Computed values

| compound | space group | case | functional | remark | result |
|---|---|---|---|---|---|
| C₃O₈Si | C2, no. 5 | - | DFT-r2SCAN | - | average bond length from Si to its 4 closest atoms 1.637 Å; average bond length from C to its 4 closest atoms 1.396 Å |
| BeCd2HgTe4 | Pmm2 | neutral Hg-on-Te antisite (next to 2 Cd and 2 Hg), 32-atom cell, from the pure elements | TPSS | doubtful: it includes the strain energy of another functional's geometry | defect formation enthalpy ΔHf 1.45 eV |
| SeSnTe (010) surface | Pnma, no. 62 | film 8.1 angstroms in thickness | DFT-PBEsol | - | conduction band minimum below the vacuum level 4.49 eV |
| L12 NbRu₃ | - | substitutional zinc on the niobium site, on 1 of 8 sublattice sites | r2SCAN+SOC | - | ΔE_sub 1.86 eV |
| MgSe | R3m | - | DFT-r2SCAN | - | a-axis length 4.216 Å; c lattice constant 30.75 Å |
| Co₂Ge₂V | I4/mmm, no. 139 | - | DFT-HSE06 | doubtful: the cells may be in different spin or electronic states, so their differences needn't come from the stated change | density of states within about 0.4 eV of the Fermi energy 0.232 states/eV per atom; degree of spin polarisation around EF -39.03 %; maximum site-projected spin moment 2.469 μ_B |
| chalcopyrite lithium aluminum telluride | - | substitutional zinc on the aluminum site, on 1 of 10 sublattice sites | DFT-HSE06 | - | computed widest band gap in the vicinity of the Fermi level 2.979 eV; computed ε(lowest unoccupied) − ε(highest occupied) 0.000 eV |
| silver astatide (AgAt) | F4̄3m, no. 216 | (110) slab, film 11.7 angstroms in thickness | DFT-PBEsol | - | surface energy σ 0.08 J/m² |
| O₈SiTiZr₂ | Cmm2, no. 35 | substitutional niobium on the titanium site, on 1 of 4 sublattice sites | RS-DDH | doubtful | computed widest band gap in the vicinity of the Fermi level 2.093 eV |
| AuHfTa (100) surface | P4/nmm, no. 129 | film 5.1 angstroms in thickness | DFT-r2SCAN | - | density of states within about 0.2 eV of the Fermi energy 0.927 states/eV per atom |
| Al₂Cu₄Y | I4/mmm, no. 139 | - | DFT-PBEsol | - | stiffness matrix element C33 240.2 GPa; stiffness matrix element C44 50.61 GPa; Poisson's ratio from the Hill-averaged bulk and shear moduli 0.295; aggregate compressional wave velocity VP 5.512 km/s; isotropic aggregate VS 2.973 km/s; Debye temperature from elastic constants 405.1 K |
| ZrNiZn3 | P-1 | Cd substituting for Zn (6-fold site), 1 in 18 | DFT-r2SCAN | - | density of states within about 0.4 eV of the Fermi energy 0.528 states/eV per atom |
| Mg2Ga | P-62m | (10-10) surface, 13.4 Å film | r2SCAN+SOC | doubtful: it includes the strain energy of another functional's geometry | surface energy σ 0.82 J/m² |
| Ge₂La₃Pt₄ (010) surface | C2/m, no. 12 | film 8.6 angstroms in thickness | vdW-DF-cx | - | computed band gap 0.00 eV |
| ScInGaN3 | Cc | Y substituting for Sc, 1 in 6 | PBE0-1/3 | - | computed widest band gap in the vicinity of the Fermi level 4.536 eV; computed ε(lowest unoccupied) − ε(highest occupied) 4.536 eV |
| MgMnSi (100) surface | P4/nmm, no. 129 | film 5.7 angstroms in thickness | HSEsol | doubtful: the result may owe much to the strain of another method's geometry | net magnetic moment μ 1.22 Bohr magnetons per atom |
| lautite (AsCuS) | - | substitutional chlorine on the sulfur site, on 1 of 8 sublattice sites | r2SCAN+D3(BJ)-ATM | - | ΔE_sub 0.41 eV |
| Ag₃As₂Rb₃ | R3̄m, no. 166 | - | DFT-PBEsol | doubtful | reciprocal of the direction-averaged inverse hole effective mass 0.737 m_0 |
| CaS₄Sr₃ | Cmmm, no. 65 | substitutional nitrogen on the sulfur site (next to 1 Ca and 5 Sr), on 1 of 16 sublattice sites | r2SCAN+D3(BJ) | - | cell spin magnetic moment 1 μ_B; maximum site-projected spin moment 0.869 μ_B |
| Cd₃Mg₂S₄Se | Imm2, no. 44 | - | HSE03 | - | computed band gap 2.42 eV |
| Cu₂O₄PdPt | P2/m, no. 10 | - | optPBE-vdW | - | density of states within about 0.4 eV of the Fermi energy 0.779 states/eV per atom |
| Co₂Ni₂Pd | R3̄m, no. 166 | - | DFT-PBEsol | - | net magnetic moment μ 0.97 Bohr magnetons per atom |
| Ag₄CuIn (112̄0) surface | P3m1, no. 156 | film 5.9 angstroms in thickness | AM05 | doubtful | density of states within about 0.2 eV of the Fermi energy 0.374 states/eV per atom |
| barium hexafluorozirconate (BaZrF₆) | Cmme, no. 67 | substitutional chlorine on the fluorine site (3-fold site), on 1 of 24 sublattice sites | DFT-PBEsol | - | a-axis length 7.596 Å; cell length b 11.61 Å; c lattice constant 5.386 Å; d_avg (doped site to nearest atom) 2.511 Å; atomic volume change ΔΩ/Ω0 0.165 % |